Simulation summary

Calculations on O2* → 2 O* on Cl-precovered Rh(211) (5.6 Cl/nm²) (surface cell area 1.07 nm²) with harmonic transition-state theory on RPBE//rev-vdW-DF2 (remark: the saddle is mainly another motion than the bond's breaking) yield a log10 kb (s⁻¹ per site, unit coverages) at 300 °C of -2.0.
Calculations on the reaction Ru(PhEt)(chd)* → Ru(chd)* + PhEt* on Ru(10-11) (PhEt: ethylbenzene, chd: 1,3-cyclohexadiene) with harmonic transition-state theory on r2SCAN+rVV10//rev-vdW-DF2 (remark: the same calculation in rev-vdW-DF2 missed its lab check on barriers; an adsorbate's ring lies on the surface, and has nearly left its metal; the path may rise further; only an estimate, as no saddle converged) yield a log10 kb (s⁻¹ per site, unit coverages) at 300 °C of -24.6.
With harmonic transition-state theory on optB88-vdW//rev-vdW-DF2, we obtain for AlH(CH3)2I* → Al(CH3)2I* + H* on Al/Cu-terminated θ-CuAl2(101) (remark: the same calculation in rev-vdW-DF2 missed its lab check on barriers; an adsorbate has partly split; the barrier may be far too high, as the path may not begin at the reactant's lowest pose; the path may not begin at the reactant's pose; no saddle was found on the path) a log10 kb (s⁻¹ per site, unit coverages) at 300 °C of 11.1.
Calculations on the reaction BH3* → BH2* + H* on Mo(321) precovered with 7.2 Cl per nm² (1.11 nm² cell) with harmonic transition-state theory on r2SCAN+rVV10//rev-vdW-DF2 (remark: the same calculation in rev-vdW-DF2 missed its lab check on clean surfaces' barriers; the layer rearranges into a higher form than its reference, and a lower one may exist) yield a log10 kb (s⁻¹ per site, unit coverages) at 300 °C of 7.7.